Simulation summary

Calculations on Au2Ag2In3Sn5 intermetallic (Fmm2, orthorhombic) with WC (remark: doubtful: it includes the strain energy of another functional's geometry) yield a ΔE_mix vs. P4/mmm AuAgIn4 and P4/mmm AuAgSn4 of -3.912 meV atom⁻¹.